Bi3Sb3Se8S, 2D form by HSE06 (remark: doubtful: it includes the strain energy of another functional's geometry) => energy of mixing from BiSbS3 and BiSbSe3 as such sheets -0.25 meV/atom
BiSbSeS2, 2D form by MACE-MPA-0 (machine-learned potential) => energy of mixing from BiSbS3 and BiSbSe3 as such sheets -0.113 meV/atom
Bi2Sb2Se5S, 2D form by LDA (remark: doubtful: it includes the strain energy of another functional's geometry) => energy of mixing from BiSbS3 and BiSbSe3 as such sheets -1.766 meV/atom
Bi3Sb3Se5S4, sheet by HSE06 (remark: doubtful: it includes the strain energy of another functional's geometry) => energy of mixing from BiSbS3 and BiSbSe3 as such sheets 1.278 meV/atom